Computed values

At the r2SCAN+rVV10 level, a Cl atom (in Cl3Si; bonded to Si; one of 3 alike) of the adsorbed product of the step O-H* + SiCl4 → O-SiCl3* + HCl on hydroxylated anatase TiO2(001), with 4.7 terminal OH per nm² (coverage 0.78 per nm²) (remark: the real surface's full reconstruction is left out; the product may have lower forms) shows a bond length Cl-Si of 2.02 Å and a height above the adsorbate-free surface's top heavy atom of 2.9 Å.
At the r2SCAN+rVV10 level, a Cl atom (in ClH2Si; bonded to Si; accepting an H bond from O) of the adsorbed product of the step O-H* + SiH2Cl2 → O-SiH2Cl* + HCl on OH/H-terminated Ge(100)-(2×1) (one of each per dimer, all OH on the same side of the dimer row) (coverage 0.78 per nm²) (remark: the product may have lower forms) shows a bond length Cl-Si of 2.09 Å, a hydrogen-bond length from H to its acceptor (accepted from O) of 2.44 Å and a height above the adsorbate-free surface's top heavy atom of 0.5 Å.